Calculated properties

* amorphous In-Ga mixed oxide with a molar In-to-Ga ratio of 1:5, In atom (bonded to 6 O; 2.79 Å from the defect) at interstitial H (charge +1; as a hydroxyl; nearest metals Ga at 2.5 Å, In at 2.6 Å, Ga at 2.6 Å, Ga at 2.7 Å and In at 2.8 Å): HSE06 on r2SCAN geometries (remark: such values missed their lab check, which had only other elements; a learned potential made the glass) ¹¹⁵In C_Q 144 MHz
* amorphous In-Ga oxide (In:Ga = 1:1), In atom (bonded to 5 O; 3.31 Å from the defect) at an O vacancy with one H 3.7 Å away (charge -1; as H on metal; the missing O was bonded to 1 In and 2 Ga; the metals nearest to the vacant site are In at 1.5 Å, In at 2.0 Å, In at 2.4 Å, In at 3.3 Å and Ga at 3.3 Å): HSE06 on r2SCAN geometries (remark: such values missed their lab check, which had only other elements; a learned potential made the glass; it may ionize in a larger cell; metals trap two of the electrons, and in HSE06 such forms are almost never as stable as charge +1; the sign means little, as η is near 1) ¹¹⁵In C_Q 97 MHz
* amorphous In-Zn mixed oxide with a molar In-to-Zn ratio of 1:2, In atom (bonded to 6 O; 2.99 Å from the defect) at interstitial H (charge +1; as a hydroxyl; nearest metals Zn at 2.3 Å, In at 2.7 Å, Zn at 2.8 Å, In at 2.9 Å and Zn at 3.0 Å): DFT (r2SCAN) (remark: such values missed their lab check, which had only other elements; a learned potential made the glass; includes a lasting rearrangement of the glass) ¹¹⁵In C_Q -288 MHz, electric field gradient asymmetry parameter 0.48
* a-InGaZnO (In:Ga:Zn = 2:1:3), In atom (bonded to 6 O; 3.78 Å from the defect) at an O vacancy holding one H (charge -1; as H on metal; the missing O was bonded to 2 In and 1 Ga; nearest metals Ga at 2.0 Å, In at 2.4 Å, In at 2.4 Å, Zn at 3.1 Å and Ga at 3.1 Å): DFT (r2SCAN) (remark: such values missed their lab check, which had only other elements; a learned potential made the glass; it may ionize in a larger cell; metals trap two of the electrons, and in HSE06 such forms are almost never as stable as charge +1; includes a lasting rearrangement of the glass) ¹¹⁵In C_Q 174 MHz, electric field gradient asymmetry parameter 0.81
* amorphous In-Zn oxide (In:Zn = 1:1), In atom (bonded to 6 O; 2.59 Å from the defect) at interstitial H (charge +1; as a hydroxyl; nearest metals In at 2.6 Å, In at 2.6 Å, In at 2.8 Å, Zn at 2.9 Å and Zn at 3.1 Å): HSE06 on r2SCAN geometries (remark: such values missed their lab check, which had only other elements; a learned potential made the glass) ¹¹⁵In C_Q 137 MHz
* amorphous In-Ga mixed oxide with a molar In-to-Ga ratio of 2:1, In atom (bonded to 6 O; 2.69 Å from the defect) at interstitial H (charge +1; as a hydroxyl; nearest metals Ga at 2.6 Å, In at 2.7 Å, In at 2.8 Å, In at 2.8 Å and Ga at 3.1 Å): HSE06 on r2SCAN geometries (remark: such values missed their lab check, which had only other elements; a learned potential made the glass; the sign means little, as η is near 1) ¹¹⁵In C_Q -170 MHz
* amorphous In-Zn mixed oxide with a molar In-to-Zn ratio of 2:1, In atom (bonded to 5 O; 3.67 Å from the defect) at an O vacancy holding one H (charge +1; as H on metal; the missing O was bonded to 2 In and 2 Zn; nearest metals Zn at 1.8 Å, Zn at 2.0 Å, In at 2.1 Å, In at 3.0 Å and In at 3.7 Å): HSE06 on r2SCAN geometries (remark: such values missed their lab check, which had only other elements; a learned potential made the glass; includes a lasting rearrangement of the glass) ¹¹⁵In C_Q 172 MHz
* amorphous In2O3 (a-In2O3), In atom (with a share of the trapped electrons; neighbours O at 2.18, 2.25, 2.25 and 2.26 Å; nearest metal In at 3.08 Å; 1.91 Å from the defect) at an O vacancy with one H 3.8 Å away (charge -1; as H on metal; the missing O was bonded to 3 In; the metals nearest to the vacant site are In at 1.8 Å, In at 1.9 Å, In at 2.2 Å, In at 3.5 Å and In at 3.5 Å): HSE06 on r2SCAN geometries (remark: such values missed their lab check, which had only other elements; a learned potential made the glass; it may ionize in a larger cell; metals trap two of the electrons, and in HSE06 such forms are almost never as stable as charge +1; the sign means little, as η is near 1) ¹¹⁵In C_Q 223 MHz, electric field gradient asymmetry parameter 0.91
* amorphous In-Ga-Zn oxide (In:Ga:Zn = 3:1:1), In atom (bonded to 6 O; 3.19 Å from the defect) at an O vacancy with one H 3.9 Å away (charge +1; as H on metal; the missing O was bonded to 1 In and 3 Zn; the metals nearest to the vacant site are Zn at 2.0 Å, Zn at 2.1 Å, Zn at 2.4 Å, In at 2.5 Å and In at 3.0 Å): DFT (r2SCAN) (remark: such values missed their lab check, which had only other elements; a learned potential made the glass) ¹¹⁵In C_Q -330 MHz, electric field gradient asymmetry parameter 0.46
* a-InGaZnO (In:Ga:Zn = 2:3:1), In atom (bonded to 6 O at 2.01 to 2.37 Å), quenched sample no. 6, free of defects: r2SCAN with semicore states (remark: such values missed their lab check, which had only other elements; a learned potential made the glass) ¹¹⁵In C_Q -334 MHz
* amorphous In-Ga-Zn oxide (In:Ga:Zn = 5:1:3), In atom (bonded to 6 O; 3.90 Å from the defect) at an O vacancy holding two H (charge 0; as two H on metals; the missing O was bonded to 2 In and 2 Zn; nearest metals In at 2.1 Å, Zn at 2.3 Å, In at 2.4 Å, Zn at 2.6 Å and Zn at 3.7 Å): LAK on r2SCAN geometries (remark: such values missed their lab check, which had only other elements; a learned potential made the glass) ¹¹⁵In C_Q 215 MHz
* amorphous In-Ga mixed oxide with a molar In-to-Ga ratio of 1:2, In atom (bonded to 5 O; 3.91 Å from the defect) at an O vacancy holding one H (charge +1; as H on metal; the missing O was bonded to 1 In and 2 Ga; nearest metals Ga at 1.7 Å, In at 2.0 Å, Ga at 2.6 Å, Ga at 3.3 Å and In at 3.4 Å): HSE06 on r2SCAN geometries (remark: such values missed their lab check, which had only other elements; a learned potential made the glass) ¹¹⁵In C_Q -118 MHz
* a-InGaZnO4 model prepared by cooling at 3 K/ps, In atom (bonded to 5 O at 2.04 to 2.26 Å), quenched sample no. 6, free of defects: r2SCAN with semicore states (remark: such values missed their lab check, which had only other elements; a learned potential made the glass) ¹¹⁵In C_Q 111 MHz
* a-InGaZnO (In:Ga:Zn = 1:4:1), In atom (bonded to 5 O; 3.41 Å from the defect) at interstitial H (charge -1; as a hydroxyl; nearest metals Zn at 2.4 Å, Ga at 2.5 Å, Zn at 2.6 Å, Ga at 2.6 Å and In at 3.1 Å): LAK on r2SCAN geometries (remark: such values missed their lab check, which had only other elements; a learned potential made the glass; metals trap two of the electrons, and in HSE06 such forms are almost never as stable as charge +1; includes a lasting rearrangement of the glass) ¹¹⁵In C_Q -198 MHz
* amorphous In-Zn mixed oxide with a molar In-to-Zn ratio of 5:1, In atom (bonded to 6 O; 3.07 Å from the defect) at an O vacancy holding two H (charge 0; as two H on metals; the missing O was bonded to 3 In; nearest metals In at 1.8 Å, In at 2.3 Å, In at 2.4 Å, In at 3.1 Å and In at 3.3 Å): DFT (r2SCAN) (remark: such values missed their lab check, which had only other elements; a learned potential made the glass) ¹¹⁵In C_Q -151 MHz, electric field gradient asymmetry parameter 0.88
* a-InGaZnO (In:Ga:Zn = 3:2:1), In atom (bonded to 5 O; 3.76 Å from the defect) at an O vacancy (charge +2; the missing O was bonded to 3 In and 1 Ga; nearest metals In at 2.3 Å, In at 2.4 Å, Ga at 2.4 Å, In at 2.5 Å and Ga at 3.7 Å): HSE06 on r2SCAN geometries (remark: such values missed their lab check, which had only other elements; a learned potential made the glass) ¹¹⁵In C_Q 242 MHz
* a-InGaZnO (In:Ga:Zn = 10:1:1), In atom (bonded to 5 O and 1 H; to 6 O without the defect; 1.87 Å from the defect) at an O vacancy holding two H (charge 0; as two H on metals; the missing O was bonded to 2 In and 1 Ga; nearest metals In at 1.8 Å, In at 2.1 Å, Ga at 2.9 Å, In at 3.2 Å and In at 3.5 Å): HSE06 on r2SCAN geometries (remark: such values missed their lab check, which had only other elements; a learned potential made the glass) ¹¹⁵In C_Q 191 MHz
* a-InGaZnO (In:Ga:Zn = 2:1:2), In atom (bonded to 5 O; 4.00 Å from the defect) at an O vacancy holding one H (charge +1; as H on metal; the missing O was bonded to 1 In, 1 Ga and 1 Zn; nearest metals Ga at 1.7 Å, In at 2.3 Å, Zn at 2.4 Å, In at 3.3 Å and Zn at 3.3 Å): LAK on r2SCAN geometries (remark: such values missed their lab check, which had only other elements; a learned potential made the glass) ¹¹⁵In C_Q 174 MHz
* a-InGaZnO (In:Ga:Zn = 2:1:1), In atom (bonded to 5 O; 3.04 Å from the defect) at interstitial H (charge +1; as a hydroxyl; nearest metals Zn at 2.6 Å, In at 2.7 Å, In at 3.0 Å, In at 3.0 Å and In at 3.0 Å): HSE06 on r2SCAN geometries (remark: such values missed their lab check, which had only other elements; a learned potential made the glass; includes a lasting rearrangement of the glass) ¹¹⁵In C_Q 191 MHz
* a-InGaZnO (In:Ga:Zn = 3:1:2), In atom (bonded to 5 O; 2.78 Å from the defect) at interstitial H (charge +1; as a hydroxyl; nearest metals Zn at 2.5 Å, In at 2.5 Å, In at 2.8 Å, In at 2.9 Å and Ga at 2.9 Å): LAK on r2SCAN geometries (remark: such values missed their lab check, which had only other elements; a learned potential made the glass) ¹¹⁵In C_Q 106 MHz
* a-InGaZnO (In:Ga:Zn = 1:2:1), In atom (bonded to 6 O; 3.04 Å from the defect) at interstitial H (charge +1; as a hydroxyl; nearest metals Ga at 2.4 Å, Ga at 2.5 Å, In at 2.6 Å, Ga at 2.7 Å and In at 3.0 Å): HSE06 on r2SCAN geometries (remark: such values missed their lab check, which had only other elements; a learned potential made the glass) ¹¹⁵In C_Q 431 MHz
* amorphous In-Zn oxide (In:Zn = 1:5), In atom (bonded to 5 O; 3.81 Å from the defect) at an O vacancy with one H 2.2 Å away (charge -1; as H on metal; the missing O was bonded to 4 Zn; the metals nearest to the vacant site are Zn at 1.6 Å, Zn at 1.6 Å, Zn at 1.9 Å, Zn at 2.3 Å and Zn at 3.4 Å): HSE06 on r2SCAN geometries (remark: such values missed their lab check, which had only other elements; a learned potential made the glass; it may ionize in a larger cell; metals trap two of the electrons, and in HSE06 such forms are almost never as stable as charge +1) ¹¹⁵In C_Q 263 MHz
* a-InGaZnO (In:Ga:Zn = 1:3:6), In atom (bonded to 4 O at 2.01 to 2.11 Å), quenched sample no. 7, free of defects: r2SCAN with semicore states (remark: such values missed their lab check, which had only other elements; a learned potential made the glass) ¹¹⁵In C_Q -295 MHz
* a-InGaZnO (In:Ga:Zn = 5:1:6), In atom (bonded to 6 O; 3.78 Å from the defect) at an O vacancy holding one H (charge -1; as H on metal; the missing O was bonded to 1 In, 1 Ga and 2 Zn; nearest metals Ga at 1.5 Å, Zn at 1.9 Å, In at 2.0 Å, Zn at 2.7 Å and Zn at 2.8 Å): HSE06 on r2SCAN geometries (remark: such values missed their lab check, which had only other elements; a learned potential made the glass; it may ionize in a larger cell; metals trap two of the electrons, and in HSE06 such forms are almost never as stable as charge +1) ¹¹⁵In C_Q 192 MHz
* amorphous In-Ga mixed oxide with a molar In-to-Ga ratio of 3:1, In atom (bonded to 6 O at 2.10 to 2.27 Å), quenched sample no. 5, free of defects: r2SCAN with semicore states (remark: such values missed their lab check, which had only other elements; a learned potential made the glass) ¹¹⁵In C_Q 225 MHz
* amorphous In-Zn mixed oxide with a molar In-to-Zn ratio of 1:3, In atom (bonded to 5 O; 3.97 Å from the defect) at interstitial H (charge -1; as H on metal; nearest metals Zn at 1.6 Å, Zn at 1.7 Å, In at 3.0 Å, Zn at 3.0 Å and In at 3.1 Å): LAK on r2SCAN geometries (remark: such values missed their lab check, which had only other elements; a learned potential made the glass; the structure isn't a minimum in HSE06; usually not the lowest form at this charge) ¹¹⁵In C_Q 103 MHz
* a-InGaZnO (In:Ga:Zn = 4:1:1), In atom (bonded to 5 O; 3.48 Å from the defect) at an O vacancy with one H 4.0 Å away (charge -1; as H on metal; the missing O was bonded to 4 In; the metals nearest to the vacant site are In at 1.7 Å, In at 1.9 Å, In at 2.0 Å, Zn at 3.7 Å and Ga at 3.8 Å): HSE06 on r2SCAN geometries (remark: such values missed their lab check, which had only other elements; a learned potential made the glass; metals trap two of the electrons, and in HSE06 such forms are almost never as stable as charge +1) ¹¹⁵In C_Q 298 MHz